First-principles data

monoclinic In4Se3S3 (space group Cm) | optB88-vdW (remark: doubtful: it includes the strain energy of another functional's geometry) | energy of mixing from In2S3 and In2Se3 in the Cm structure: 6.771 meV/atom